| Formula | Case | Functional | Remark | Segregation energy from layer 9 to the surface layer, negative if favorable [eV] | Energy of the atom in the second layer relative to the ninth layer [eV] | Segregation energy from layer 9 to layer 3 (between dimer rows), negative if favorable [eV] | Segregation energy to the 3rd atomic layer from the 9th, under a dimer row (negative = energetically favored) [eV] | Energy of the atom in the fourth layer between the dimer rows relative to the ninth layer [eV] | Layer-9-to-layer-4 segregation energy, beneath-dimer-row position, negative values favour segregation [eV] |
|---|---|---|---|---|---|---|---|---|---|
| H-covered Si(001)-2×1, strained by −1.5% in its plane | neutral Pb atom on Si's site, 2.29 nm² cell | r2SCAN+rVV10 | this method missed its lab check | -0.19 | -0.26 | -0.30 | 0.03 | -0.26 | 0.19 |
| Si(001)-(2×1):Br | neutral Sb atom on Si's site, 2.36 nm² surface cell | r2SCAN+rVV10 | this method missed its lab check | -0.03 | -0.07 | -0.04 | 0.07 | -0.09 | 0.10 |